Calculated properties

Crystal	Symmetry	Case	Method	Surface energy γ [J m⁻²]
MgCdSSe	P3m1	(11-20) surface, 12.5 Å film	DFT-r2SCAN	0.42